DFT results

Calculations on Co3 Ru3 Ta2 (#47) ([010]–[100] shear strain: +6.75%) with GGA-PBE yield an electronic density of states near the Fermi level (within about 0.2 eV) of 1.108 states/eV per atom, a strain-induced change in total energy of 33.12 meV/atom and a tangential stress of 11.67 GPa. Calculations on Co1 Pr1 Sb1 (#38) with GGA-PBE yield a ΔEf of -0.45 eV/atom. Calculations on Al2PAs (P-4m2) (on the lattice of Ga2PAs) with GGA-PBEsol (remark: without LO-TO splitting) yield a highest Γ-point phonon frequency of 422 cm^-1. Calculations on ScTaO4 (P-4m2) with r²SCAN yield a calculated band gap of 2.99 eV. Calculations on N4 Nb2 Ta1 Zr1 (#156) with r²SCAN yield a ΔEf of -1.46 eV/atom. With GGA-PBEsol, we obtain for V1 W1 (#65) an electronic density of states near the Fermi level (within about 0.2 eV) of 0.913 states/eV per atom and an average band velocity magnitude at EF of 4.876 10⁵ m/s. With PET-OMat-S (machine-learned potential), we obtain for Cu1 I1 Li2 S3 Te1 (#8) a cell volume per atom of 24.1 Å3/atom. With GGA-PBE, we obtain for Fe5 Ni2 (#12) (-2.4% (001) biaxial strain) a longest Fe–X distance (X = first-shell neighbor) of 3.130 Å and a relative change in the (001) interplanar spacing of 1.528 %. With rev-vdW-DF2, we obtain for Pd1 Te4 Zr1 (#164) an electronic density of states near the Fermi level (within about 0.2 eV) of 0.342 states/eV per atom, an intraband plasma frequency ωp (isotropic average) of 2.691 eV, an intraband plasma frequency ωp (E ∥ ab) of 2.944 eV, an unscreened plasma frequency along c of 2.095 eV, a direction-averaged ρλ of 34.60 10⁻¹⁶ Ω m² and a basal-plane ρλ of 28.73 10⁻¹⁶ Ω m². Calculations on LaBiAl2O6 (R32) with MACE-MPA-0+D3(BJ) (machine-learned potential) yield a lowest optical phonon frequency at Γ (imaginary shown as negative) of -97.24 cm^-1. With PET-OMAD-S+D3(BJ) (machine-learned potential), we obtain for Cl4 Cu1 Ga1 (#10) a ΔEf of -0.89 eV/atom. With GW (G₀W₀@PBE), we obtain for Ge1 N2 O1 Ti1 (#9) a calculated band gap of 4.35 eV. Calculations on CaPd2Ge2 (I4/mmm) with PET-MAD-S 1.6 (machine-learned potential) yield a cell volume per atom of 18.8 Å3/atom. Calculations on Bi1 N2 O1 Sb1 (#9) ([010]–[001] shear strain: +5.4%) with r²SCAN yield a strain-induced change in total energy of 5.718 meV/atom and a tangential stress of 1.940 GPa. With GGA-PBEsol, we obtain for hcp nickel (-1.5% (0001) biaxial strain) a relative change in the (0001) interplanar spacing of 1.072 %. With GGA-PBEsol, we obtain for Co1 Ni2 Pd3 (#12) (-3% uniaxial strain parallel to [001]) a magnetic moment per atom of 0.71 μB/atom.